Formula, Case, Method, Remark, Result
reaction Co(tmeda)Cl2* + Si* → Co(tmeda)Cl* + SiCl* on Si-terminated CoSi2(111), tmeda: tetramethylethylenediamine, harmonic transition-state theory on rev-vdW-DF2, "this method missed its lab check on barriers; only an estimate, as no saddle converged", "log10 of the forward rate constant in s⁻¹ (200 °C, per site at unit coverages) 8.0; log10 of the forward rate constant in s⁻¹ (300 °C, per site at unit coverages) 8.4; log10 of the forward rate constant in s⁻¹ (400 °C, per site at unit coverages) 8.8; log10 of the backward rate constant in s⁻¹ (300 °C, per site at unit coverages) 0.4"
formation of RhCl* and HCl* from RhCl2* and H* on the Si-terminated (011) facet of MnP-type RhSi (b < a < c setting), -, harmonic transition-state theory on r²SCAN+rVV10//rev-vdW-DF2, the same calculation in rev-vdW-DF2 missed its lab check on barriers; no saddle was found on the path, "log10 of the forward rate constant in s⁻¹ (200 °C, per site at unit coverages) 3.9; log10 of the forward rate constant in s⁻¹ (300 °C, per site at unit coverages) 5.8; log10 of the forward rate constant in s⁻¹ (400 °C, per site at unit coverages) 7.2; log10 of the backward rate constant in s⁻¹ (300 °C, per site at unit coverages) 13.1"
the reaction TaH2(Cp)* → TaH2* + (Cp)* on N-terminated ε-TaN(10-11), -, harmonic transition-state theory on RPBE//rev-vdW-DF2, a much lower path may exist; DFT didn't follow the whole path, "log10 of the forward rate constant in s⁻¹ (200 °C) -7.1; log10 of the forward rate constant in s⁻¹ (300 °C) -3.6; log10 of the forward rate constant in s⁻¹ (400 °C) -1.1; log10 of the backward rate constant in s⁻¹ (300 °C, per site at unit coverages) 11.6"
the reaction RhCl(PF3)* → RhCl* + PF3* on Al/Rh-terminated RhAl(110), -, harmonic transition-state theory on optB88-vdW//rev-vdW-DF2, the same calculation in rev-vdW-DF2 missed its lab check on barriers, "log10 of the forward rate constant in s⁻¹ (200 °C) 4.1; log10 of the forward rate constant in s⁻¹ (300 °C) 5.6; log10 of the forward rate constant in s⁻¹ (400 °C) 6.6; log10 of the backward rate constant in s⁻¹ (300 °C, per site at unit coverages) 8.2"